First-principles data

clean rutile SnO2(110), ordered monolayer of the carboxylic acid C12H24O3 (R-COOH → RCOO* + H*, R = 11-hydroxyundecyl, H* on a surface anion), surface density 3.11 molecules per nm², 2 in each cell by rev-vdW-DF2 (remark: this kind of calculation missed its lab check; sensitive to the slab's thickness; such tilts were far too large) => avg. tail tilt vs. surface normal 58 °